| compound | symmetry | system | method | formation enthalpy [eV] |
|---|---|---|---|---|
| Ta2Nb4C3 | Cm | neutral missing Ta atom (site 2 of 2), 27-atom cell, from the pure elements | LDA | 5.19 |